In3GaPSb3 (R3m, no. 160), Te_P, site fraction 1/4 by DFT-r2SCAN -> substitution energy 0.04 eV
Mg3La4Co2 (P2/m, no. 10), (110) face, film 13.2 angstroms in thickness by DFT-HSE06 -> work function 2.76 eV